barium tin sulfide (BaSn2S3) [P21/m, #11] by r2SCAN+rVV10 -> bulk modulus K 35 GPa
TiTaAl intermetallic [Pnma, #62] by r2SCAN -> bulk modulus K 149 GPa
yttrium bismuth oxide (YBi3O6) [R-3, #148] by r2SCAN -> bulk modulus K 54 GPa
Ti2Ni4GaAl intermetallic [P4/mmm, #123] by r2SCAN -> bulk modulus K 183 GPa